Simulation summary

Task: estimate the vdW-DF2 result for the (110) surface of AgSnCrSe3 in Cmcm (10.8 Å film).
Answer: net spin moment 0.5 μB/atom

Q: What does DFT-PBEsol give for a (11-20) film of NiO2Pt (thickness t ≈ 7 Å (ordered-cell indices), Co substitution at the outermost Ni sites)?
A: The net spin moment is 0.2 μB/atom.

Q: What does DFT-PBEsol give for Cu2FeSnS4 in I-42m (remark: not the ground state)?
A: The net spin moment is 0.5 μB/atom.

Task: estimate the SCAN result for cubic CoMo6Rh in Pm-3.
Answer: net spin moment 0.3 μB/atom